First-principles data

crystal	space group	case	theory	remark	result
cubic Y2O3	Ia-3	Pt on Y's site, on the 24d site with 6 O neighbours at a mean 2.28 Å	HSE06	a charge may not be stable; the carriers may be the host's own	highest stable charge 3 e
a-Ga$_{2}$O$_{3}$	-	O atom (bonded to 2 Ga; 1.97 Å from the defect) at interstitial H (charge +1; as a hydroxyl; nearest metals Ga at 2.4 Å, Ga at 2.5 Å, Ga at 2.8 Å, Ga at 3.3 Å and Ga at 3.3 Å)	r2SCAN	not checked against measurements; a learned potential made the glass; includes a lasting rearrangement of the glass; without the cell's charged background, about 0.2 eV higher per unit of positive charge; with the core hole its sign may differ	initial-state O 1s binding-energy shift (relative to its element's mean in the defect-free film) -0.28 eV; initial-state O 1s binding-energy shift (relative to the same atom without the defect) 0.36 eV